Crystal  Symmetry  Functional  Result
intermetallic Np3Ir3Ga8  Imm2  r²SCAN  heat of formation -0.6 eV atom⁻¹
Ba5In2Sb (barium indium antimonide)  I4/mcm  r2SCAN+rVV10  atomic volume 42 Å^3/atom